DFT results

Compound; Space group; Case; Functional; Result; measured
Zn2SnGeP4; #82; -; PBEsol; "lowest ω_opt(Γ) (< 0 if imaginary) 85.70 cm^-1; lattice thermal conductivity at 300 K, averaged over x, y and z 32.13 W m-1 K-1; lattice thermal conductivity perpendicular to the c axis at 300 K 32.13 W m-1 K-1; phonon thermal conductivity along the c-axis at 300 K 32.14 W m-1 K-1; directionally averaged lattice thermal conductivity at 300 K without isotope scattering 36.17 W m-1 K-1"; -
MgHgZn2S4; #160; +1.2% biaxial strain in the (0001) plane; PBEsol; lowest ω_opt(Γ) (< 0 if imaginary) 31.14 cm^-1; -
Na3Ta2BiO9; #164; -; MACE-MPA-0 (machine-learned potential); lowest ω_opt(Γ) (< 0 if imaginary) -98.04 cm^-1; -
Ti3Mo2; #166; -; MACE-MPA-0 (machine-learned potential); lowest ω_opt(Γ) (< 0 if imaginary) 167.6 cm^-1; -
In3Ga2P3Sb2; R3m; +3% uniaxial strain along [1-100], other dimensions held; PET-OMat-S+D3(BJ) (machine-learned potential); lowest ω_opt(Γ) (< 0 if imaginary) 23.95 cm^-1; -
Mo2C; #164; -; SevenNet-l3i5 (machine-learned potential); lowest ω_opt(Γ) (< 0 if imaginary) 141.4 cm^-1; -
GaAl4N2P3; #119; -3.6% biaxial strain in the (001) plane; r²SCAN; lowest ω_opt(Γ) (< 0 if imaginary) 88.12 cm^-1; -
In2Ga2STe3; #156; -; rVV10; lowest ω_opt(Γ) (< 0 if imaginary) 17.05 cm^-1; -
TlGaSSe; #12; +3% uniaxial strain along [100], other dimensions held; r2SCAN+rVV10; lowest ω_opt(Γ) (< 0 if imaginary) 29.52 cm^-1; -
HfNbRuCu; #47; -; PBEsol; lowest ω_opt(Γ) (< 0 if imaginary) -66.37 cm^-1; -
V3S2; #139; -; r2SCAN+D3(BJ); lowest ω_opt(Γ) (< 0 if imaginary) 85.21 cm^-1; -
Sr2TaNbO7; #8; -4.5% biaxial strain in the (001) plane, other dimensions held; PBEsol; "lowest ω_opt(Γ) (< 0 if imaginary) -47.42 cm^-1; average electronic part of the relative permittivity 3.534; directionally averaged long-wavelength refractive index 1.880"; -
LaPdTe; #187; -; SG4; lowest ω_opt(Γ) (< 0 if imaginary) 44.94 cm^-1; -
BiNO2F6; Cmmm; at 1.5 GPa; HSE06+D3; lowest ω_opt(Γ) (< 0 if imaginary) -38.01 cm^-1; -
TiSnPtS6; #146; at 6 GPa; PET-MAD-S 1.6+D3(BJ) (machine-learned potential); lowest ω_opt(Γ) (< 0 if imaginary) 72.02 cm^-1; -
CdSnAsSb; #160; -; HSE06; lowest ω_opt(Γ) (< 0 if imaginary) 39.79 cm^-1; -
Zn3SnSe4; #121; -; PBEsol; "lowest ω_opt(Γ) (< 0 if imaginary) 35.07 cm^-1; average electronic part of the relative permittivity 8.952; directionally averaged long-wavelength refractive index 2.992"; -
3R-MoSe2; #160; +1.5% uniaxial strain along [1-100]; HSE06+D3; lowest ω_opt(Γ) (< 0 if imaginary) 176.5 cm^-1; -
Ti6PdPt; #200; -; HISS; lowest ω_opt(Γ) (< 0 if imaginary) 129.4 cm^-1; -
Y6Zn2AlIn3; #107; -; r²SCAN; lowest ω_opt(Γ) (< 0 if imaginary) 68.59 cm^-1; -
Ga2O3; #160; -; PBEsol; "lowest ω_opt(Γ) (< 0 if imaginary) 126.2 cm^-1; lattice thermal conductivity at 300 K, averaged over x, y and z 7.909 W m-1 K-1; lattice thermal conductivity perpendicular to the c axis at 300 K 7.909 W m-1 K-1; phonon thermal conductivity along the c-axis at 300 K 7.908 W m-1 K-1; directionally averaged lattice thermal conductivity at 300 K without isotope scattering 7.949 W m-1 K-1"; Ga2O3 (β, C2/m): thermal conductivity = 21 W/(m K)
L12 Ni3In; -; -1.2% uniaxial strain along [001]; PBEsol; lowest ω_opt(Γ) (< 0 if imaginary) 132.6 cm^-1; -
SrHfPdAs2; I-4m2; on the lattice of SrHfNiAs2; PET-OMat-S (machine-learned potential); lowest ω_opt(Γ) (< 0 if imaginary) 66.68 cm^-1; -
gahnite (ZnAl2O4); -; -1% biaxial strain in the (110) plane; PBEsol; "lowest ω_opt(Γ) (< 0 if imaginary) 188.3 cm^-1; average electronic part of the relative permittivity 3.468; directionally averaged long-wavelength refractive index 1.862"; unstrained ZnAl2O4 (gahnite (spinel), Fd-3m): refractive index = 1.805 (at 589 nm, natural mineral)
TiPt2Al; Fm-3m; on the lattice of TiCu2Al; HSE06; lowest ω_opt(Γ) (< 0 if imaginary) -57.54 cm^-1; -
Al4GeHfO10; #38; -; PBEsol; "lowest ω_opt(Γ) (< 0 if imaginary) 121.9 cm^-1; average electronic part of the relative permittivity 3.541; directionally averaged long-wavelength refractive index 1.882"; -
PdAgO2; #47; -2% biaxial strain in the (001) plane; HSE06; lowest ω_opt(Γ) (< 0 if imaginary) 120.0 cm^-1; -
Pb3Ta2O8; #166; on the lattice of Ba3Ta2O8; r²SCAN; lowest ω_opt(Γ) (< 0 if imaginary) -55.12 cm^-1; -
CoSnCl5F; #1; at 2 GPa; r²SCAN; lowest ω_opt(Γ) (< 0 if imaginary) 91.12 cm^-1; -
In2Ga2S3Se; #8; -; HSE06+D3(BJ); lowest ω_opt(Γ) (< 0 if imaginary) 54.30 cm^-1; -
RbHS; P21/m; -0.75% biaxial strain in the (010) plane; r2SCAN+D3(BJ)-ATM; "lowest ω_opt(Γ) (< 0 if imaginary) 34.75 cm^-1; average electronic part of the relative permittivity 2.698; directionally averaged long-wavelength refractive index 1.643"; -
BeAg2GeTe3Se; #1; +1.5% biaxial strain in the (001) plane; PBEsol; lowest ω_opt(Γ) (< 0 if imaginary) 28.58 cm^-1; -